First-principles data

| compound | symmetry | case | functional | remark | surface energy γ [J/m2] |
|---|---|---|---|---|---|
| Sc₂Ti₃Ge₄ (010) surface | Pnma | - | DFT (r2SCAN) | - | 1.48 |
| triclinic perovskite BiNiO₃ (010) surface | - | - | r2SCAN+U+rVV10 | may be polar | 1.07 |
| ThMn₂Si₂ (104) surface | I4/mmm | - | DFT (r2SCAN) | - | 1.61 |
| Li2SrMg10 | Fmmm | (011) surface | DFT (r2SCAN) | - | 0.73 |
| BaMn₂Fe₄O₁₁ (11-20) surface | P6₃/mmc | - | r2SCAN+U | - | 1.45 |
| Sc₃BO₆ (101) surface | Pnma | - | DFT (r2SCAN) | - | 1.49 |
| HgZn₇Te₈O₃₂ (010) surface | C2 | - | DFT (r2SCAN) | - | 0.57 |
| CuIn₃Al₈Sb₁₂ (11-1) surface | P1 | - | r2SCAN+rVV10 | - | 0.72 |